* Nb3 S5 Se1 (R3, no. 146): optPBE-vdW E_f -1.12 eV per atom
* Ga1 Ir1 La1 N1 (P4/nmm, no. 129): HSE lowest q = 0 optical phonon frequency ν_opt (minus sign if imaginary) 47.34 cm⁻¹
* Bi1 F6 Ga1 (R-3, no. 148), -0.5% (11-20) biaxial strain: r²SCAN (remark: without LO-TO splitting) highest Γ-point phonon frequency 583 cm⁻¹
* Al1 F6 Rh1 (R-3, no. 148): DFT-LDA (remark: doubtful) hole conductivity effective mass (directional harmonic mean) 6.434 m0
* CaMg3Bi2N6 (P1): GGA-PBEsol Debye characteristic temperature from elastic data 365.1 K
* Nb2 Si1 (P-62m, no. 189): GGA-PBEsol volume per atom 16.1 Å^3/atom
* Ag1 Ca6 Pt1 (Amm2, no. 38), [010] axis strained by +2.25%, remaining dimensions unchanged: GGA-PBEsol (remark: without LO-TO splitting) highest Γ-point phonon frequency 195 cm⁻¹
* P4 Ti1 (C2/m, no. 12), same cell size and shape as VP4: DFT-LDA DOS within ~0.2 eV of E_F 0.391 states/eV per atom
* Ge2 Hf1 Nb1 Sc2 (P-4m2, no. 115), same cell size and shape as Sc2TiNbGe2: MACE-MPA-0 (machine-learned potential) lowest q = 0 optical phonon frequency ν_opt (minus sign if imaginary) 106.7 cm⁻¹
* Ca1 Ga1 Mg3 Sr1 (R3m, no. 160): HSE DOS within ~0.4 eV of E_F 0.537 states/eV per atom, max. Γ phonon freq. (computed cell) 280.9 cm⁻¹, ΔE_mix vs. R-3m Ca2Mg3Ga and R-3m Sr2Mg3Ga 3.129 meV per atom
* Co4 Rh1 Zr1 (F-43m, no. 216): MACE-MPA-0 (machine-learned potential) bulk modulus K 184 GPa
* Cs1 F4 Mg1 Rb1 (I4mm, no. 107): TASK electron band mass 0.72 m0